Computed values

When the Mg-Mg pair (Mg_Al–Mg_Al) in theta-alumina [C2/m] (charge +1, spin 3/2, on the Al site with 4 O at a mean 1.77 Å and the Al site with 6 O at a mean 1.93 Å, about C1 symmetry, nucleus: Al with 6 O at 1.88 to 1.93 Å, 1.88 Å from the atom with the most spin) is calculated with r2SCAN on HSE06 geometries (remark: the isotropic part lacks core polarization), the isotropic ²⁷Al hyperfine coupling a is -6.66 MHz and the axial ²⁷Al hyperfine coupling b (A∥ = a + 2b) is 0.35 MHz.

We ran r2SCAN-D4/SMD//B3LYP-D4 on the reaction HOCl + Ge(OH)(SiH3)3 → HCl + Ge(OH)(SiH3)2(OSiH3) in aqueous solution (purely implicit solvation in pure water, undissociated molecules at 1 M) (remark: checked against only a few measurements) and found that its Gibbs energy of reaction at 25 °C is -348.9 kJ/mol.

We ran RPBE at r2SCAN's lattice on the H-B pair (H_i–B_Ga) in zinc-blende gallium arsenide (Cs geometry, charge q = +1) (remark: the structure may be metastable in r2SCAN) and found that its bond length H-As (at the defect, 64-site cell, one k-point) is 1.552 Å and its mean distance from B to 4 As neighbours (for the defect's B, 64-site cell, one k-point) is 2.145 Å.

When Ge on La's site next to a vacancy of La in hexagonal La2O3 [P-3m1] (charge -2, atom: O with 1 Ge at 1.76 Å and 3 La at 2.53 to 3.06 Å, 1.8 Å from the defect) is calculated with PBEsol ΔSCF on r2SCAN geometries (remark: such values missed their lab check), the core-level O 1s binding-energy shift (relative to the same site in the perfect crystal) is 0.72 eV and the core-level O 1s binding-energy shift (relative to the mean over O's sites in the perfect crystal) is 0.85 eV.

When the transformation of SiF3(OAl(OH)2(H2O)) into SiF3(OH) and Al(OH)3(H2O) by reaction with H2O under aqueous conditions (purely implicit solvation in pure water, undissociated molecules at 1 M) is calculated with PBE0-D3(BJ)/SMD//B3LYP-D4 (remark: checked against only a few measurements), the Gibbs energy of reaction at 25 °C is 28.1 kJ/mol.

We ran DD-r2SCAN + one-dimensional multiphonon theory with HSE06 coupling on Ti-site Tc in tetragonal strontium titanate [I4/mcm] (total spin moment of 2 μB in the +1 charge state and 3 μB in the 0 charge state) (remark: the carrier changes its orbital on the way; depends on the cell's size; may include a distortion of the host itself; other routes probably dominate; such values missed their lab check badly, and real capture can be far faster) and found that its direct multiphonon capture cross-section at 300 K (electron capture at charge +1) is 7.9e-18 cm².

We ran HSE06 hybrid DFT on interstitial O in amorphous In-Ga-Zn oxide (In:Ga:Zn = 2:3:1) (remark: a learned potential made the glass; not checked against measurements; it may sooner change its charge at some sites; a lower hop is often missed) and found that its standard deviation over sites of the lowest single-hop barrier (charge -2, the spare oxide ion moves on) is 0.29 eV.

We ran r2SCAN+rVV10 on a C atom (in C4H10AlO; bonded to 3 H and C; one of 2 alike) of the adsorbed product of the step AlMe2(OiPr) → AlMe(OiPr)* + Me* on bare Ir(111) (coverage 0.98 per nm²) (remark: the product may have lower forms) and found that its shortest bond length C-H is 1.09 Å, its longest bond length C-H is 1.10 Å, its bond length C-C is 1.51 Å and its height above the adsorbate-free surface's top heavy atom is 3.6 Å.